First-principles data

Q: What does TM give for Sc3BiTe2 [I4/mmm] (remark: doubtful: it includes the strain energy of another functional's geometry)?
A: The formation energy is -1.02 eV/atom.

Task: estimate the r²SCAN result for CaLaAl2Si2 [P-3m1].
Answer: density of states within about 0.4 eV of the Fermi level 0.400 states/eV per atom